{"compound": "trigonal Ti2HfCN2", "space_group": "P-3m1", "method": "PBEsol", "remark": "without LO-TO splitting", "highest phonon wavenumber at q = 0 (without LO–TO splitting) [cm^-1]": 626}
{"compound": "trigonal InBP2", "space_group": "P3m1", "method": "PBEsol", "remark": "without LO-TO splitting", "highest phonon wavenumber at q = 0 (without LO–TO splitting) [cm^-1]": 701}
{"compound": "orthorhombic SnSi2Ge3", "space_group": "Imm2", "method": "PBEsol", "remark": "without LO-TO splitting", "highest phonon wavenumber at q = 0 (without LO–TO splitting) [cm^-1]": 397}
{"compound": "hexagonal HfZrN2", "space_group": "P-6m2", "method": "PET-OMAD-S (machine-learned potential)", "remark": "without LO-TO splitting", "highest phonon wavenumber at q = 0 (without LO–TO splitting) [cm^-1]": 636}
{"compound": "hexagonal CuAl2SiN4", "space_group": "P-6m2", "method": "PET-MAD-S 1.6 (machine-learned potential)", "remark": "without LO-TO splitting", "highest phonon wavenumber at q = 0 (without LO–TO splitting) [cm^-1]": 720}
{"compound": "hexagonal Co6MoSi6", "space_group": "P6/mmm", "method": "PBE", "remark": "without LO-TO splitting", "highest phonon wavenumber at q = 0 (without LO–TO splitting) [cm^-1]": 483}
{"compound": "rhombohedral CoAuIn2Al2", "space_group": "R-3m", "method": "PBE", "remark": "without LO-TO splitting", "highest phonon wavenumber at q = 0 (without LO–TO splitting) [cm^-1]": 337}
{"compound": "orthorhombic WMoSi4", "space_group": "Cmme", "method": "PET-OMat-S (machine-learned potential)", "remark": "without LO-TO splitting", "highest phonon wavenumber at q = 0 (without LO–TO splitting) [cm^-1]": 430}
{"compound": "cubic LiBeIrCu", "space_group": "F-43m", "method": "PBEsol", "remark": "without LO-TO splitting", "highest phonon wavenumber at q = 0 (without LO–TO splitting) [cm^-1]": 551}
{"compound": "monoclinic Al4P3As", "space_group": "Cm", "method": "PET-MAD-S 1.6 (machine-learned potential)", "remark": "without LO-TO splitting", "highest phonon wavenumber at q = 0 (without LO–TO splitting) [cm^-1]": 430}
{"compound": "rhombohedral Ti2CO", "space_group": "R-3m", "method": "LDA", "remark": "without LO-TO splitting", "highest phonon wavenumber at q = 0 (without LO–TO splitting) [cm^-1]": 713}
{"compound": "trigonal TiV3Al2C2", "space_group": "P3m1", "method": "PET-OMat-S (machine-learned potential)", "remark": "without LO-TO splitting", "highest phonon wavenumber at q = 0 (without LO–TO splitting) [cm^-1]": 688}
{"compound": "orthorhombic Zn5S3SeTe", "space_group": "Imm2", "method": "PET-OMat-S (machine-learned potential)", "remark": "without LO-TO splitting", "highest phonon wavenumber at q = 0 (without LO–TO splitting) [cm^-1]": 301}
{"compound": "monoclinic Mg2ZnCl6", "space_group": "C2/m", "method": "PET-OMat-S+D3(BJ) (machine-learned potential)", "remark": "without LO-TO splitting", "highest phonon wavenumber at q = 0 (without LO–TO splitting) [cm^-1]": 345}
{"compound": "FeCoNi", "space_group": "Imm2", "method": "MACE-MPA-0 (machine-learned potential)", "remark": "without LO-TO splitting", "highest phonon wavenumber at q = 0 (without LO–TO splitting) [cm^-1]": 222}
{"compound": "orthorhombic TiVWN3", "space_group": "Amm2", "method": "PET-MAD-S 1.6 (machine-learned potential)", "remark": "without LO-TO splitting", "highest phonon wavenumber at q = 0 (without LO–TO splitting) [cm^-1]": 631}